DFT results

formula & space group & functional & constant-volume specific heat (Cv, 298 K) [kJ/(kg K)] \\
\hline
As2Te3O11 & P-1 & r2SCAN+rVV10 & 0.418 \\
AsK$_{3}$Se$_{3}$ & P2$_{1}$3 & r2SCAN+rVV10 & 0.393 \\